Computed values

RPBE ΔSCF on r2SCAN+rVV10 geometries gives a C atom (in C6H14NSi; bonded to H, N and 2 C; one of 2 alike) of reacted SiH3(NiPr2) (split into C6H14NSi (on Pd) and 3 × H (on Pd)) on clean Pd(111) surface (0.95 nm⁻² coverage) (remark: its lab check passed, but had no case like this; other products may be lower; the hole is probably overscreened in this small cell; a charge-transfer final state, so the main line may lie higher) a C 1s binding energy (referenced to the Fermi level, calibrated to one measured line) of 285.85 eV.

r2SCAN ΔSCF on r2SCAN+rVV10 geometries predicts that a C atom (in C5H5Ni; bonded to H, 2 C and Ni; one of 5 alike) of the adsorbed product of the step Si-H* + NiCp2 → Si-Ni(C5H5)* + CpH on Si(100)-(2×1), with one H on each dimer atom (coverage 0.85 per nm²) (remark: its lab check passed, but had no case like this; the product may have lower forms; less sure, as electrons probably drifted into a level that the hole pulls down) has an EB(C 1s) (adsorbate-free surface E_vac = 0, calibrated to one experimental line) of 289.19 eV.

HSE06 ΔSCF on r2SCAN+rVV10 geometries predicts that a C atom (bonded to O, and to Zr of the surface) of intact adsorbed CO on ZrO2(-111) (monoclinic, hydroxylated, bridging OH at 4.5 nm⁻²) (0.75 nm⁻² coverage) (remark: its lab check passed, but had no case like this; less sure, as electrons probably drifted into a level that the hole pulls down) has an EB(C 1s) (adsorbate-free surface E_vac = 0, calibrated to one experimental line) of 294.01 eV.

HSE06 ΔSCF on r2SCAN+rVV10 geometries predicts that a C atom (in C8H21N2Si; bonded to 2 H, C and N; one of 4 alike) of reacted SiH2(NEt2)2 (split into C8H21N2Si (on N and Si) and H (on Si)) on beta-Si3N4 (0001) (clean surface) (0.67 nm⁻² coverage) (remark: its lab check passed, but had no case like this; the surface is metastable, as it has a lower form; other products may be lower) has an EB(C 1s) (adsorbate-free surface E_vac = 0, calibrated to one experimental line) of 291.82 eV.

HSE06 ΔSCF on r2SCAN+rVV10 geometries gives a C atom (bonded to 3 H, and to Al of the surface) of intact adsorbed InMe3 on clean amorphous Al2O3 surface (0.90 nm⁻² coverage) (remark: its lab check passed, but had no case like this; one small patch, and a learned potential made the glass; partly dissociated, with a bond stretched by over 18%; at best metastable, as a reacted form is lower) an EB(C 1s) (adsorbate-free surface E_vac = 0, calibrated to one experimental line) of 289.34 eV.

HSE06 ΔSCF on r2SCAN+rVV10 geometries predicts that a C atom (bonded to O and Mo; one of 5 alike) of intact adsorbed Mo(CO)6 on bare, unpassivated (10-10) GaN (1.01 nm⁻² coverage) (remark: its lab check passed, but had no case like this; less sure, as electrons probably drifted into a level that the hole pulls down) has an EB(C 1s) (adsorbate-free surface E_vac = 0, calibrated to one experimental line) of 292.41 eV.

r2SCAN ΔSCF on r2SCAN+rVV10 geometries gives a C atom (in C2H5; bonded to 3 H and C) of reacted ZnEt2 (split into C2H5Zn (on Ge and O) and C2H5 (on Si)) on Si0.5Ge0.5(100), with OH on each dimer's Si and H on its Ge, on alternate sides of the row (coverage 0.82 per nm²) (remark: its lab check passed, but had no case like this; one random arrangement of the alloy; other products may be lower) an EB(C 1s) (adsorbate-free surface E_vac = 0, calibrated to one experimental line) of 289.06 eV.

HSE06 ΔSCF on r2SCAN+rVV10 geometries gives a surface C atom (bonded to 3 Si, and to Hf of the adsorbate; level with the adsorbate-free surface's top heavy atom) beside intact adsorbed Hf(NMe2)4 on bare 4H-SiC(11-20) (coverage 0.93 per nm²) (remark: its lab check passed, but had no case like this; partly dissociated, with a bond stretched by over 18%) an EB(C 1s) (adsorbate-free surface E_vac = 0, calibrated to one experimental line) of 288.04 eV and a C 1s CLS relative to the substrate component of 0.14 eV.